Simulation summary

r²SCAN run on CeO2 (Fm-3m), C1 (fluorite) structure, fully relaxed tensile deformation in the [100] direction (remark: run without spin, though a magnetic state lies lower at the highest stress; past the first instability in r2SCAN) finished: elastic strain energy per atom under a tensile strain of 22.5% = 550.2 meV atom⁻¹, elastic strain energy per atom under a tensile strain of 25% = 665.0 meV atom⁻¹, elastic strain energy per atom under a tensile strain of 27.5% = 787.4 meV atom⁻¹, elastic strain energy per atom under a tensile strain of 30% = 916.5 meV atom⁻¹, elastic strain energy per atom under a tensile strain of 32.5% = 1051.5 meV atom⁻¹, elastic strain energy per atom under a tensile strain of 35% = 1191.5 meV atom⁻¹
r²SCAN run on InP (F-43m), ordered alloy with As on 1 of 8 P sites, neutral In8P7As cell of symmetry F-43m, in shear on (111) along [11-2], other stresses relaxed finished: energy increase ΔE relative to the unsheared crystal at 42% shear strain = 227.1 meV atom⁻¹, energy increase ΔE relative to the unsheared crystal at 45.5% shear strain = 252.1 meV atom⁻¹
r²SCAN run on AlN (P63mc), ordered alloy with boron at a site fraction x = 1/8 on the aluminum sublattice, hexagonal wurtzite, P3m1-symmetric Al7BN8 cell with no net charge, shear deformation in the (10-10)[-12-10] system, otherwise stress-free (remark: the structure may change to another form before the highest stress) finished: energy increase ΔE relative to the unsheared crystal at 16.5% shear strain = 91.7 meV atom⁻¹, energy increase ΔE relative to the unsheared crystal at 20% shear strain = 126.0 meV atom⁻¹, energy increase ΔE relative to the unsheared crystal at 23.5% shear strain = 162.2 meV atom⁻¹
r²SCAN run on NbN (Fm-3m), in biaxial tension in (111), equal strains in the plane, free along its normal (remark: in r2SCAN the structure is unstable, or nearly so, even before it's strained) finished: strain energy at 0.8% biaxial strain = 1.3 meV atom⁻¹, strain energy at 2% biaxial strain = 8.8 meV atom⁻¹, strain energy at 4% biaxial strain = 38.3 meV atom⁻¹, strain energy at 6% biaxial strain = 87.9 meV atom⁻¹, strain energy at 8% biaxial strain = 154.5 meV atom⁻¹, strain energy at 10% biaxial strain = 235.0 meV atom⁻¹